Relaxed structures from a DFT study of dicobalt hexacarbonyl tert-butylacetylene adsorbed on fluorinated monoclinic ZrO2(-111), with 18.0 F per nm²

They can include metastable forms and reference structures, such as a clean host or a free molecule. Learned potentials proposed many of the starting structures, and made any amorphous part.

A slab (C12Co2F48H10O54Zr36), relaxed in r2SCAN+rVV10 with the first 48 atoms held:
162
Lattice="11.9703 0 0 -4.9808 11.1149 0 0 0 35" pbc="T T F"
F 9.416 1.998 5.005
F 3.769 5.708 5.004
F -1.879 9.416 5
F 6.556 1.361 5.582
F 0.907 5.067 5.582
F 7.224 8.771 5.582
F 2.499 2.95 5.812
F 8.819 6.657 5.812
F 3.168 10.36 5.813
F -0.054 2.424 5.918
F 6.268 6.127 5.92
F 0.618 9.832 5.919
F 1.662 0.015 6.116
F 7.983 3.722 6.116
F 2.332 7.427 6.116
F 10.669 0.321 6.457
F 5.018 4.027 6.457
F -0.633 7.733 6.457
Zr 9.733 2.516 6.792
Zr 4.082 6.221 6.792
Zr -1.568 9.925 6.79
O 4.276 0.652 6.855
O -1.375 4.358 6.854
O 4.945 8.062 6.856
Zr 6.382 0.217 7.083
Zr 0.731 3.923 7.081
Zr 7.05 7.628 7.082
Zr 3.832 2.529 7.253
Zr -1.818 6.235 7.253
Zr 4.502 9.94 7.253
F 8.421 0.907 7.529
F 2.77 4.612 7.528
F -2.88 8.319 7.529
Zr 0.495 0.382 7.725
Zr 6.815 4.087 7.724
Zr 1.165 7.793 7.724
F 1.828 2.098 7.913
F 8.149 5.802 7.914
F 2.499 9.507 7.915
O 5.924 2.207 7.965
O 0.273 5.912 7.965
O 6.593 9.617 7.966
O -0.662 2.122 8.224
O 5.658 5.827 8.225
O 0.008 9.533 8.225
O 8.57 3.279 8.473
O 2.92 6.984 8.473
O -2.73 10.69 8.473
O 3.853 2.959 9.196
O -1.798 6.675 9.196
O 4.522 10.374 9.213
O 6.666 0.244 9.529
O 1.004 3.946 9.506
O 7.32 7.661 9.518
O 0.221 0.288 9.843
O 6.544 3.988 9.84
O 0.894 7.699 9.838
Zr 5.561 2.018 10.128
Zr -0.097 5.725 10.124
Zr 6.219 9.437 10.15
O 4.252 0.463 10.31
Zr -0.284 2.364 10.333
O -1.403 4.168 10.293
Zr 6.036 6.069 10.33
O 4.919 7.873 10.322
Zr 0.389 9.776 10.336
Zr 8.609 3.544 10.54
Zr 2.955 7.24 10.538
Zr -2.693 10.95 10.543
O 9.723 1.738 10.566
O 4.067 5.439 10.551
O -1.577 9.149 10.563
Zr 2.771 3.88 10.738
Zr -2.878 7.59 10.746
Zr 8.437 0.173 10.781
O 1.779 1.907 11.028
O 8.092 5.618 11.019
O 2.454 9.309 11.035
O 7.329 1.955 11.39
O 1.663 5.658 11.365
O -3.975 9.373 11.375
O 4.478 2.942 11.672
O -1.175 6.632 11.68
O 5.141 10.338 11.741
O -0.242 2.658 12.395
O 6.054 6.308 12.398
O 0.423 10.04 12.401
O 8.993 3.825 12.644
O 2.657 0.09 12.665
O 3.315 7.452 12.653
O 2.401 3.698 12.889
O -3.249 7.39 12.887
O 3.059 11.082 12.932
F 0.168 0.122 12.963
F 6.503 3.801 12.97
F 0.838 7.504 12.968
Zr 1.504 1.828 13.136
Zr 7.828 5.529 13.136
Zr 2.177 9.218 13.13
F 5.523 1.294 13.333
F -0.104 4.993 13.364
F 6.242 8.655 13.356
Zr 4.487 3.362 13.623
Zr -1.164 7.059 13.633
Zr 5.186 10.776 13.714
Zr 7.587 1.968 13.758
Zr 1.95 5.678 13.755
Zr -3.679 9.375 13.791
O 9.694 1.557 13.897
O 4.05 5.242 14.014
O -1.568 8.948 13.961
Zr -1.422 3.393 14.087
Zr 4.912 7.078 14.083
Zr -0.739 10.798 14.101
F 3.274 1.889 14.432
F -2.364 5.572 14.441
F 3.984 9.217 14.388
F 0.316 2.144 14.748
F 6.663 5.887 14.753
F 1.015 9.574 14.759
F 8.408 3.418 14.963
F 2.736 7.143 14.966
F 6.686 10.266 15.023
F -2.816 10.822 15.001
F 5.809 2.967 15.067
F 0.176 6.661 15.079
F 7.315 0.838 15.252
F 1.767 4.532 15.267
F 8.195 8.173 15.268
F 4.617 0.26 15.866
F -1.092 3.876 15.885
F 5.22 7.592 15.887
O 9.625 0.055 16.195
H 2.478 8.588 16.445
C 4.347 10.68 17.205
H 3.069 5.873 17.394
O -0.906 8.893 17.37
C 2.562 8.806 17.491
C 0.008 9.277 17.94
O 6.413 1.537 17.995
C 6.408 0.426 18.248
H 0.728 6.329 18.163
C 3.424 5.898 18.426
H 4.466 6.219 18.427
Co 3.912 9.682 18.574
C 2.584 8.201 18.684
C 5.356 8.688 18.705
Co 1.473 9.818 18.727
H 3.381 4.885 18.831
O 6.325 8.093 18.81
C 1.088 6.324 19.195
C 2.54 6.826 19.277
H 1.039 5.299 19.566
H 0.423 6.942 19.801
C 4.021 10.499 20.145
C 1.056 9.819 20.467
C 3.011 6.824 20.729
H 4.051 7.148 20.802
H 2.938 5.818 21.145
O 4.091 11.046 21.146
H 2.401 7.49 21.342
O 0.751 9.783 21.566

A slab (C12Co2F48H10O54Zr36), relaxed in r2SCAN+rVV10 with the first 48 atoms held:
162
Lattice="11.9703 0 0 -4.9808 11.1149 0 0 0 35" pbc="T T F"
F 9.416 1.998 5.005
F 3.769 5.708 5.004
F -1.879 9.416 5
F 6.556 1.361 5.582
F 0.907 5.067 5.582
F 7.224 8.771 5.582
F 2.499 2.95 5.812
F 8.819 6.657 5.812
F 3.168 10.36 5.813
F -0.054 2.424 5.918
F 6.268 6.127 5.92
F 0.618 9.832 5.919
F 1.662 0.015 6.116
F 7.983 3.722 6.116
F 2.332 7.427 6.116
F 10.669 0.321 6.457
F 5.018 4.027 6.457
F -0.633 7.733 6.457
Zr 9.733 2.516 6.792
Zr 4.082 6.221 6.792
Zr -1.568 9.925 6.79
O 4.276 0.652 6.855
O -1.375 4.358 6.854
O 4.945 8.062 6.856
Zr 6.382 0.217 7.083
Zr 0.731 3.923 7.081
Zr 7.05 7.628 7.082
Zr 3.832 2.529 7.253
Zr -1.818 6.235 7.253
Zr 4.502 9.94 7.253
F 8.421 0.907 7.529
F 2.77 4.612 7.528
F -2.88 8.319 7.529
Zr 0.495 0.382 7.725
Zr 6.815 4.087 7.724
Zr 1.165 7.793 7.724
F 1.828 2.098 7.913
F 8.149 5.802 7.914
F 2.499 9.507 7.915
O 5.924 2.207 7.965
O 0.273 5.912 7.965
O 6.593 9.617 7.966
O -0.662 2.122 8.224
O 5.658 5.827 8.225
O 0.008 9.533 8.225
O 8.57 3.279 8.473
O 2.92 6.984 8.473
O -2.73 10.69 8.473
O 3.853 2.964 9.197
O -1.798 6.673 9.196
O 4.521 10.373 9.208
O 6.661 0.241 9.523
O 1.004 3.947 9.507
O 7.322 7.658 9.517
O 0.223 0.287 9.841
O 6.543 3.99 9.839
O 0.894 7.702 9.839
Zr 5.558 2.02 10.129
Zr -0.093 5.724 10.124
Zr 6.221 9.434 10.138
O 4.252 0.463 10.308
Zr -0.287 2.364 10.331
O -1.402 4.167 10.296
Zr 6.036 6.068 10.335
O 4.921 7.874 10.324
Zr 0.388 9.774 10.341
Zr 8.606 3.542 10.541
Zr 2.954 7.244 10.544
Zr -2.691 10.95 10.54
O 9.721 1.736 10.566
O 4.069 5.443 10.556
O -1.577 9.147 10.565
Zr 2.771 3.888 10.742
Zr -2.877 7.583 10.745
Zr 8.424 0.176 10.771
O 1.779 1.912 11.023
O 8.093 5.613 11.026
O 2.454 9.313 11.043
O 7.322 1.956 11.38
O 1.666 5.664 11.36
O -3.975 9.368 11.374
O 4.476 2.941 11.678
O -1.173 6.631 11.681
O 5.14 10.346 11.716
O -0.251 2.645 12.396
O 6.056 6.304 12.405
O 0.426 10.044 12.405
O 8.996 3.808 12.647
O 2.665 0.09 12.656
O 3.318 7.463 12.661
F 0.174 0.129 12.931
O 2.401 3.705 12.894
O -3.25 7.385 12.885
O 3.066 11.095 12.928
F 6.503 3.795 12.976
F 0.841 7.51 12.969
Zr 1.516 1.829 13.122
Zr 7.826 5.523 13.146
Zr 2.177 9.222 13.149
F 6.23 8.664 13.332
F 5.531 1.289 13.351
F -0.094 4.986 13.36
Zr 4.488 3.369 13.628
Zr -1.159 7.061 13.63
Zr 5.181 10.771 13.671
Zr 7.585 1.964 13.794
Zr 1.948 5.688 13.797
Zr -3.683 9.379 13.754
O 9.701 1.544 13.981
O 4.048 5.247 14.032
O -1.577 8.949 13.954
Zr -1.42 3.389 14.075
Zr 4.909 7.087 14.096
Zr -0.737 10.795 14.114
F 3.278 1.888 14.432
F -2.354 5.572 14.438
F 3.987 9.242 14.39
F 0.341 2.156 14.743
F 6.661 5.888 14.76
F 1.006 9.586 14.764
F 8.393 3.447 14.962
F 2.742 7.167 14.983
F 6.671 10.297 14.988
F -2.833 10.832 14.978
F 5.811 2.96 15.074
F 0.192 6.643 15.066
F 8.153 8.197 15.243
F 7.346 0.838 15.287
F 1.776 4.519 15.289
F 4.587 0.24 15.889
F -1.089 3.865 15.88
F 5.246 7.641 15.876
O 4.634 10.98 16.466
H 0.837 0.929 16.564
O -1.721 8.962 17.225
C 5.361 10.774 17.343
C 0.756 0.65 17.598
H 0.753 3.623 17.761
C -2.233 9.734 17.896
H 10.37 2.737 18.093
O 7.22 7.69 18.063
C 6.964 8.793 18.199
Co 6.586 10.502 18.533
C 0.451 1.151 18.802
O 4.17 1.767 18.835
C 0.916 3.564 18.838
C 3.294 1.034 18.863
Co -3.012 11.004 18.885
H 1.979 3.41 19.028
C 10.557 2.716 19.168
H 0.632 4.522 19.28
C 0.07 2.442 19.463
H 9.918 1.958 19.623
H 10.281 3.69 19.578
C 5.806 10.419 20.138
C -3.008 10.498 20.593
C 0.301 2.393 20.972
O 5.253 10.382 21.137
H 1.359 2.241 21.198
H -0.268 1.586 21.437
H -0.012 3.334 21.428
O -3.05 10.178 21.688
